Calculated properties

formula  space group  case  theory  conduction band minimum below the vacuum level [eV]
CuRb₂Br₃(100)  #62  Rb-terminated, with Br and Br beneath, from the bulk band edges  r2SCAN+rVV10  1.32
TiGe₂O₆(111̄)  #15  O-terminated, with Ge beneath, from the bulk band edges  r²SCAN  4.73
Pb3SnTe4  P4/mmm  (111) surface, ending in PbTe over PbTe and SnTe, from the bulk band edges  r2SCAN+rVV10  3.72
CdMg₂Te₃(331̄)  #9  CdMg2Te3-terminated, with CdMg2Te3 beneath, from the bulk band edges  HSE  3.46
Na₂N₂H₁₈B₁₂(0001)  #164  terminated by 3 H, with N and 3 H beneath, from the bulk band edges  HSE  -0.39
ordered Ba₀.₂₅Sr₀.₂₅Ca₀.₅S(001)  #74  BaCaS₂-terminated, with S beneath, from the bulk band edges  HSE  1.74
Cs₂B₁₂H₁₂(111)  #202  terminated by 3 H, with Cs beneath, from the bulk band edges  r²SCAN  0.91
Sr2C3  Fdd2  (100) surface, ending in SrC over C, from the bulk band edges  HSE  0.53